Within HISS, Co on Si's site in 3C-SiC (F-43m) (net spin 4 μB at charge -1 and 3 μB at charge -2) (remark: the spin is unsure; such values missed their lab check) is found to have an emission width at 0 K (hole capture at charge -2) of 0.39 eV.
Within DD-r²SCAN, N on Si's site next to Se on Si's site in diamond cubic Si (Fd-3m) (net spin 0 μB at charge +1 and 1 μB at charge 0) (remark: depends on the cell's size; such values missed their lab check) is found to have an emission width at 0 K (electron capture at charge +1) of 0.05 eV and an emission width at 0 K (hole capture at charge 0) of 0.06 eV.
La on Al's site next to a vacancy of O in alpha-Al2O3 (R-3c) (net spin 0 μB at charge +2 and 1 μB at charge +1, in a metastable form at charge +1) was studied in HSE06 (remark: such values missed their lab check), where its emission width at 0 K (electron capture at charge +2) equals 0.71 eV and its emission width at 0 K (hole capture at charge +1) equals 0.73 eV.
O-site C (C_O) in orthorhombic HfO₂ (Pca2₁, No. 29) (4-fold Hf-coordinated O site, mean distance 2.18 Å, total magnetic moment 0 μB for q = +4 and 1 μB for q = +3, metastable configuration for q = +4) was studied in HISS (remark: it has rearranged away from the named sites; such values missed their lab check), where its emission width at 0 K (electron capture at charge +4) equals 0.56 eV and its emission width at 0 K (hole capture at charge +3) equals 0.59 eV.